Calculated properties

Crystal; Space group; Case; Theory; Remark; Result
Si(100)-(2×1), with one NH2 and one H on each dimer, and every NH2 on the same side of the row; -; "F atom (in F4S, which has no bond to the surface; bonded to S; one of 2 alike) of reacted SF6 (split into F4S (with no bond to the surface) and 2 × F (on Si)), coverage 0.85 per nm²"; r2SCAN on r2SCAN+rVV10 geometries; other products may be lower; "ground-state partial charge on F from Bader analysis -0.67 e; max–min spread in initial-state F 1s chemical shifts among like atoms 0.11 eV"
an extra F atom in amorphous Ta50N32O18; -; in one cell, at the highest saddle of the easiest endless path, with nearby atoms O 2.14, Ta 2.20, O 2.33, O 2.34, Ta 2.35, Ta 2.41 Å away; r²SCAN; a learned potential made the glass; "net Bader charge of the fluorine atom -0.77 e; approx. partial volume V_F 6.4 Å^3; maximum host-atom displacement (O atom) 1.40 angstrom"
pristine GaAs (110) facet; -; "F atom (bonded to C; F-C 1.37 Å; one of 4 alike) of intact adsorbed hexafluorobutadiene, coverage 0.74 per nm²"; r2SCAN on r2SCAN+rVV10 geometries; -; "ground-state partial charge on F from Bader analysis -0.66 e; final-state Bader charge of F, including the core-hole charge 0.04 e; increase in the adsorbate's Bader electron population with the core hole (an overestimate of the charge transfer) 0.32; max–min spread in initial-state F 1s chemical shifts among like atoms 0.07 eV"
pristine anatase TiO₂(101); -; "F atom (bonded to Ti of the surface; F-surface Ti 1.81 Å) of reacted NF3 (split into NO (with O from the slab, with no bond to the surface) and 3 × F (on Ti)), coverage 0.86 per nm²"; r2SCAN on r2SCAN+rVV10 geometries; other products may be lower; "ground-state partial charge on F from Bader analysis -0.66 e; final-state Bader charge of F, including the core-hole charge 0.03 e; increase in the adsorbate's Bader electron population with the core hole (an overestimate of the charge transfer) 0.30"
(0001) surface of 4H-SiC with every top-layer Si atom terminated by a single OH; -; "F atom (in F5W; bonded to W) of the adsorbed product of the step O-H* + WF6 → O-WF5* + HF, coverage 1.02 per nm²"; r2SCAN on r2SCAN+rVV10 geometries; "an idealized termination; the product may have lower forms; less sure, as electrons probably drifted into a level that the hole pulls down"; "final-state Bader charge of F, including the core-hole charge 0.06 e; increase in the adsorbate's Bader electron population with the core hole (an overestimate of the charge transfer) 0.39"
partially F-terminated AlN(0001) (three F to every four top Al atoms); -; "surface F atom (bonded to Al; 0.1 Å below the adsorbate-free surface's top heavy atom; one of 2 alike) beside intact adsorbed CO, coverage 1.00 per nm²"; r2SCAN on r2SCAN+rVV10 geometries; "the slab has an unscreened polarization field; a bond of the surface opens"; "ground-state partial charge on F from Bader analysis -0.85 e; final-state Bader charge of F, including the core-hole charge -0.01 e; max–min spread in initial-state F 1s chemical shifts among like atoms 0.18 eV"
clean monoclinic ZrO₂(-111) surface; -; "F atom (in F4W; bonded to W; one of 2 alike) of the adsorbed product of the step WF5* → WF4* + F* (earlier: WF6 dissociates at its bond to F), coverage 0.75 per nm²"; r2SCAN on r2SCAN+rVV10 geometries; the product may have lower forms; "ground-state partial charge on F from Bader analysis -0.59 e; final-state Bader charge of F, including the core-hole charge 0.07 e; increase in the adsorbate's Bader electron population with the core hole (an overestimate of the charge transfer) 0.40; max–min spread in initial-state F 1s chemical shifts among like atoms 0.16 eV"
one additional F atom incorporated in an amorphous Ta₅₀Si₂₀N₃₀ matrix; -; in one cell, at the highest saddle of the easiest endless path, with nearby atoms Ta 2.11, Ta 2.17, N 2.31, N 2.37, Ta 2.40, Ta 2.48, Ta 2.65 Å away; r²SCAN; a learned potential made the glass; "net Bader charge of the fluorine atom -0.82 e; approx. partial volume V_F 12.8 Å^3; maximum host-atom displacement (N atom) 0.60 angstrom"
bare Ir(111) surface; -; "F atom (in F5W; bonded to W, and to Ir of the surface; one of 2 alike) of the adsorbed product of the step WF6 → WF5* + F*, coverage 0.98 per nm²"; r2SCAN on r2SCAN+rVV10 geometries; the product may have lower forms; "ground-state partial charge on F from Bader analysis -0.65 e; final-state Bader charge of F, including the core-hole charge -0.03 e; increase in the adsorbate's Bader electron population with the core hole (an overestimate of the charge transfer) 0.58; max–min spread in initial-state F 1s chemical shifts among like atoms 0.07 eV"
TaB₂; P6/mmm; interstitial F diffusion, at the highest saddle for diffusion within the (001) plane, F next to 2 B; r²SCAN; the real crystal is probably full of vacancies, unlike this ideal one; "F Bader charge -0.93 e; F Bader volume 7.1 Å^3"
Ni₂Al₃; P-3m1; interstitial F diffusion, at the highest saddle for diffusion in three dimensions, F next to 2 Al, host Ni/Al displaced off the lattice sites; r²SCAN; -; "F Bader charge -1.01 e; F Bader volume 11.7 Å^3"
(0001) face of wurtzite-structure ZnO after hydroxylation, carrying 5.6 OH bridges per nm²; -; F atom (bonded to Zn of the surface) of intact adsorbed ClF3, coverage 0.92 per nm²; r2SCAN on r2SCAN+rVV10 geometries; "the slab has an unscreened polarization field; partly dissociated, with a bond stretched by over 18%; at best metastable, as a reacted form is lower; a bond of the surface opens"; "ground-state partial charge on F from Bader analysis -0.66 e; final-state Bader charge of F, including the core-hole charge -0.02 e; increase in the adsorbate's Bader electron population with the core hole (an overestimate of the charge transfer) 0.22"
HfZrO₄; Pc; La at the Hf position paired with F at the O position (LaHf–FO), polar orthorhombic phase, Hf and Zr in alternate (001) planes, charge 0, on the O site with 2 Hf at 2.04 to 2.13 Å and 1 Zr at 2.17 Å, atom: F with 1 Hf at 2.10 Å, 1 Zr at 2.26 Å, 1 La at 2.44 Å and 3 O at 2.57 to 2.71 Å, part of the defect; r²SCAN; -; ground-state q_Bader(F) -0.80 e
bare Al(111); -; "F atom (in F4Mo; bonded to Mo) of reacted MoF6 (split into F4Mo (on Al) and 2 × F (on Al)), coverage 0.91 per nm²"; r2SCAN on r2SCAN+rVV10 geometries; other products may be lower; "ground-state partial charge on F from Bader analysis -0.59 e; final-state Bader charge of F, including the core-hole charge 0.01 e; increase in the adsorbate's Bader electron population with the core hole (an overestimate of the charge transfer) 0.84"
am-HfO₂ with a surface F concentration of 6.7 at./nm²; -; F atom (bonded to Xe) of intact adsorbed XeF2, coverage 0.84 per nm²; r2SCAN on r2SCAN+rVV10 geometries; "one small patch, and a learned potential made the glass; the surface is metastable, as it has a lower form; at best metastable, as a reacted form is lower; less sure, as electrons probably drifted into a level that the hole pulls down"; "final-state Bader charge of F, including the core-hole charge 0.03 e; increase in the adsorbate's Bader electron population with the core hole (an overestimate of the charge transfer) 0.57"
(100) surface of Si₀.₅Ge₀.₅ with each dimer capped by OH at silicon and H at germanium, the groups alternating sides along the row; -; "F atom (in F2N; bonded to N; accepting an H bond from O; one of 2 alike) of reacted NF3 (split into F2N (on Ge) and F (on Si)), coverage 0.82 per nm²"; r2SCAN on r2SCAN+rVV10 geometries; "one random arrangement of the alloy; other products may be lower; less sure, as electrons probably drifted into a level that the hole pulls down"; "final-state Bader charge of F, including the core-hole charge 0.13 e; increase in the adsorbate's Bader electron population with the core hole (an overestimate of the charge transfer) 0.44"